Task: estimate the r2SCAN+rVV10 result for CsCmS2 (R-3m).
Answer: formation enthalpy -2.1 eV atom⁻¹

Task: estimate the r2SCAN result for LaVSi3 (P63/mmc).
Answer: imaginary part of the dielectric constant due to interband transitions at 0.5 eV 16, imaginary part of the dielectric constant due to interband transitions at 0.75 eV 13, imaginary part of the dielectric constant due to interband transitions at 1 eV 25, imaginary part of the dielectric constant due to interband transitions at 1.25 eV 26, imaginary part of the dielectric constant due to interband transitions at 1.5 eV 22 and imaginary part of the dielectric constant due to interband transitions at 2 eV 25

Q: What does r2SCAN+rVV10 give for Tl₅Br₆ (C2/m)?
A: The volume is 36 Å3/atom.

Q: What does r2SCAN+rVV10 give for C₂₀H₂₀Br₄O₈ (P1̄)?
A: The hole mass 19° off the a-axis is 1.3 mₑ and the m*_h (13° off [110]) is 8.7 mₑ.

Q: What does r2SCAN+rVV10 give for BiMnIn₂S₆ (P2₁/m)?
A: The C46 is 1.3 GPa.

Task: estimate the r2SCAN+rVV10 result for Cs₂SrCl₄ (Pbam).
Answer: absolute value of the nuclear quadrupole coupling constant of strontium 35.5 MHz and highest NQR transition frequency for Sr 5.68 MHz

Q: What does r2SCAN give for Ca₄Ag₅Zn₂ (P2/m)?
A: The volume-normalised absorption cross-section of a small spherical particle in water over 400–700 nm is 29 μm²/μm³ and the volume-normalised absorption cross-section of a small spherical particle in water over 700–1350 nm is 6.0 μm²/μm³.

Task: estimate the r2SCAN result for LaSc₂NiRh₂Sn₃ (Amm2).
Answer: formation enthalpy -0.8 eV atom⁻¹